Computed values

We ran PBEsol on intermetallic BaMg4Ga2Pb in P4/mmm and found that its lowest optical phonon at the zone centre (negative if imaginary) is 64.93 cm⁻¹.

We ran optPBE-vdW on the zirconium selenide ZrSe5 in Cmcm (uniaxially strained by -2.4% along [001]) (remark: doubtful) and found that its lowest optical phonon at the zone centre (negative if imaginary) is -39.42 cm⁻¹.

When intermetallic Nb2Fe3Sn2 in R3m is calculated with r2SCAN, the lowest optical phonon at the zone centre (negative if imaginary) is 137.2 cm⁻¹.

We ran r2SCAN on BaPbHgO2Br2 in Cm and found that its lowest optical phonon at the zone centre (negative if imaginary) is 46.45 cm⁻¹, its mean electronic relative permittivity is 4.335 and its long-wavelength refractive index (mean over directions) is 2.082.

We ran MACE-MPA-0 (machine-learned potential) on Ca2Sn3Al in Cm and found that its lowest optical phonon at the zone centre (negative if imaginary) is 46.21 cm⁻¹.

We ran PBEsol on B2PSb in R3m (uniaxially strained by +0.5% along [0001]) and found that its lowest optical phonon at the zone centre (negative if imaginary) is 81.27 cm⁻¹, its mean lattice thermal conductivity at 300 K is 112.1 W/(m K), its lattice thermal conductivity across the c axis at 300 K is 145.3 W/(m K) and its mean lattice thermal conductivity at 300 K with a single isotope of each element is 133.3 W/(m K).

We ran HSE06+D3 on Te2Se in P6_3mc (uniaxially strained by +2% along [1-100]) and found that its lowest optical phonon at the zone centre (negative if imaginary) is 14.94 cm⁻¹.

When CsZn2BO3Cl2 in R32 (-1.5% biaxial strain in (0001), no Poisson relaxation) is calculated with PBEsol, the lowest optical phonon at the zone centre (negative if imaginary) is 31.46 cm⁻¹.

We ran PBEsol on the lead cadmium tin sulfide PbCdSnS3 in P3m1 (+1.5% biaxial strain in (0001), no Poisson relaxation) and found that its lowest optical phonon at the zone centre (negative if imaginary) is 49.54 cm⁻¹.

We ran EAM (force field) on TiTaW2 in Pmmm and found that its lowest optical phonon at the zone centre (negative if imaginary) is 96.70 cm⁻¹.

We ran PBEsol on intermetallic Zr3CuZn2 in P4/mmm and found that its lowest optical phonon at the zone centre (negative if imaginary) is 92.97 cm⁻¹.

We ran r2SCAN on Cd4MgZnSe5Te in Cm (-3% biaxial strain parallel to (001)) and found that its lowest optical phonon at the zone centre (negative if imaginary) is 29.99 cm⁻¹.

We ran PBEsol on intermetallic Ca2Co3Au in R-3m and found that its lowest optical phonon at the zone centre (negative if imaginary) is 117.7 cm⁻¹.

When Ca2NI in P6_3/mmc (at 0.5 GPa) is calculated with PBEsol, the lowest optical phonon at the zone centre (negative if imaginary) is 53.29 cm⁻¹, the mean electronic relative permittivity is 5.869, the long-wavelength refractive index (mean over directions) is 2.423 and the birefringence (extraordinary less ordinary index) is 0.015.

We ran PBEsol on intermetallic Mo2W5 in R-3m and found that its lowest optical phonon at the zone centre (negative if imaginary) is 136.8 cm⁻¹, its resistivity from phonons at 300 K (in the basal plane) is 5.877 μΩ cm, its resistivity from phonons at 300 K (along c) is 5.455 μΩ cm, its electron-phonon coupling constant λ is 0.305 and its electrons' mean free path at 300 K is 15.30 nm.

When HgBe3S3Se in R3m is calculated with r2SCAN, the lowest optical phonon at the zone centre (negative if imaginary) is 35.77 cm⁻¹, the mean electronic relative permittivity is 5.934 and the long-wavelength refractive index (mean over directions) is 2.436.